Calculated properties

## NpRh3H [#221]
DFT (r2SCAN) results
shortest Rh–H distance: 2.03 Å
shortest Np–Rh distance: 2.88 Å

## NbO2 (niobium dioxide) [#61]
DFT (r2SCAN) results
shortest Nb–O distance: 2.02 Å

## Ni7CuZn4 [#2]
DFT (r2SCAN) results
minimum Ni–Ni interatomic distance: 2.48 Å
shortest Ni–Zn distance: 2.48 Å
shortest Cu–Zn distance: 2.49 Å

## Zr3Ni2PdAl3 [P-62m]
DFT (r2SCAN) results
shortest Pd–Al distance: 2.53 Å
shortest Ni–Al distance: 2.61 Å
shortest Zr–Ni distance: 2.74 Å

## Mg4Pd2Ga5 [#10]
DFT (r2SCAN) results
shortest Pd–Ga distance: 2.56 Å
minimum Ga–Ga interatomic distance: 2.68 Å
shortest Mg–Pd distance: 2.69 Å

## MgPtGe [Pnma]
DFT (r2SCAN) results
shortest Pt–Ge distance: 2.51 Å
shortest Mg–Pt distance: 2.81 Å

## Ra2BiFeO6 [Fm-3m]
r²SCAN+U results
shortest Fe–O distance: 2.05 Å
shortest Bi–O distance: 2.14 Å
shortest Ra–O distance: 2.96 Å

## C22H38Cl2O8P2Pt [#2]
r²SCAN+rVV10 results
shortest H–C distance: 1.09 Å
shortest C–O distance: 1.42 Å
shortest P–O distance: 1.61 Å
shortest Pt–Cl distance: 2.32 Å

## La3AmO7 [#63]
DFT (r2SCAN) results
shortest Am–O distance: 2.11 Å
shortest La–O distance: 2.35 Å

## Mg5AgSn4 [#123]
DFT (r2SCAN) results
shortest Mg–Ag distance: 2.87 Å
shortest Mg–Sn distance: 3.17 Å

## TiAuZnAl [#47]
DFT (r2SCAN) results
shortest Au–Al distance: 2.79 Å
shortest Ti–Zn distance: 2.79 Å

## Y3Co4B4C3 [#139]
DFT (r2SCAN) results
shortest B–C distance: 1.50 Å
shortest Co–B distance: 2.09 Å
shortest Y–C distance: 2.46 Å

## Ni3VTe4 [#215]
DFT (r2SCAN) results
shortest Ni–Te distance: 2.50 Å
shortest V–Te distance: 2.56 Å

## Nb14WMn [#123]
DFT (r2SCAN) results
shortest Nb–W distance: 2.81 Å
minimum Nb–Nb interatomic distance: 2.82 Å
shortest Nb–Mn distance: 2.86 Å

## Pt4Zn4Ga3 [Immm]
DFT (r2SCAN) results
shortest Pt–Ga distance: 2.55 Å
shortest Pt–Zn distance: 2.60 Å

## VP2Se6 [#146]
r²SCAN+rVV10 results
minimum P–P interatomic distance: 2.18 Å
shortest P–Se distance: 2.20 Å
shortest V–Se distance: 2.53 Å

## LiAgPdF5 [C2/c]
DFT (r2SCAN) results
shortest Li–F distance: 1.87 Å
shortest Pd–F distance: 1.96 Å
shortest Ag–F distance: 2.31 Å

## ZrSnSe4 [#31]
r²SCAN+rVV10 results
shortest Zr–Se distance: 2.68 Å
shortest Sn–Se distance: 2.69 Å

## Ba8Rh3Ag2 [#12]
DFT (r2SCAN) results
shortest Ba–Rh distance: 2.99 Å
shortest Ba–Ag distance: 3.37 Å

## YScAu4Al2 [R-3m]
DFT (r2SCAN) results
shortest Sc–Au distance: 2.74 Å
shortest Au–Al distance: 2.76 Å
shortest Y–Au distance: 2.99 Å

## YbBe2H6 [#2]
DFT (r2SCAN) results
shortest Be–H distance: 1.40 Å
shortest Yb–H distance: 2.22 Å

## Pt15Zn4Sn [#123]
DFT (r2SCAN) results
shortest Pt–Zn distance: 2.74 Å
minimum Pt–Pt interatomic distance: 2.75 Å
shortest Pt–Sn distance: 2.77 Å

## Sc3Pd12Bi [#123]
DFT (r2SCAN) results
shortest Sc–Pd distance: 2.77 Å
minimum Pd–Pd interatomic distance: 2.79 Å
shortest Pd–Bi distance: 2.83 Å

## K2BaCeBr8 [Pmmm]
r²SCAN+rVV10 results
shortest Ce–Br distance: 2.89 Å
shortest K–Br distance: 3.23 Å
shortest Ba–Br distance: 3.24 Å

## Zr4Cu3As8 [P-4m2]
DFT (r2SCAN) results
shortest Cu–As distance: 2.39 Å
minimum As–As interatomic distance: 2.67 Å
shortest Zr–As distance: 2.82 Å

## KPuO2 [#194]
DFT (r2SCAN) results
shortest Pu–O distance: 2.39 Å
shortest K–O distance: 2.83 Å

## MgTiZn2 [#123]
DFT (r2SCAN) results
shortest Ti–Zn distance: 2.77 Å
shortest Mg–Zn distance: 2.81 Å

## Ta4GaC2 [Cmcm]
DFT (r2SCAN) results
shortest Ta–C distance: 2.16 Å
shortest Ta–Ga distance: 2.57 Å

## Pt2AgGa2 [#127]
DFT (r2SCAN) results
shortest Pt–Ga distance: 2.56 Å
minimum Ag–Ag interatomic distance: 2.82 Å

## CsNaIn2Bi2 [#164]
r²SCAN+rVV10 results
shortest In–Bi distance: 3.06 Å
shortest Na–In distance: 3.32 Å
shortest Cs–Bi distance: 3.94 Å

## Eu5Si3 [I4/mcm]
DFT (r2SCAN) results
minimum Si–Si interatomic distance: 2.42 Å
shortest Eu–Si distance: 3.16 Å

## C10H7ClN2O2 [P21]
r²SCAN+rVV10 results
shortest H–N distance: 1.02 Å
shortest C–H distance: 1.08 Å
shortest C–O distance: 1.22 Å
shortest C–N distance: 1.33 Å
minimum C–C interatomic distance: 1.38 Å
shortest C–Cl distance: 1.74 Å